DFT results

Calculations on the initial uptake of Hf(NO3)4 with no inhibitor on Mo native oxide (a-MoO3 model, OH density 4.1 nm⁻²) versus a-SiO2 (OH density 4.1 nm⁻²) (at 10 Pa precursor) with transition-state theory on optB88-vdW//r²SCAN+rVV10 (no better than guessing on published processes) (remark: r2SCAN+rVV10 missed its lab check on sticking probabilities; first steps on ideal surfaces, not a film's selectivity; one patch of a glass that a learned potential made; the limits are for a further step that takes 1 s or no time; the slab has a lower form; this approach missed its lab check on selectivity) yield a lower end of the estimated range of log10 of the oxidised Mo versus SiO2 uptake-rate ratio at 150 °C of 0.0 and an upper limit of lg(R_Mo,ox/R_SiO2) at T = 150 °C of 1.5.